Simulation summary

compound & method & shortest bond from adsorbate N to surface Si [Å] & shortest bond from adsorbate Si to surface Ni [Å] & longest C-C bond length within the adsorbate [Å] & longest C-N bond length within the adsorbate [Å] & N-Si bond length within the adsorbate [Å] & Si-H bond length within the adsorbate [Å] \\
\hline
adsorbed SiH$_{2}$N(C(CH$_{3}$)(NCH(CH$_{3}$)$_{2}$))(CH(CH$_{3}$)$_{2}$) on NiSi(111) (Ni/Si termination) & rev-vdW-DF2 & 1.88 & 2.22 & 1.54 & 1.50 & 1.87 & 1.50 \\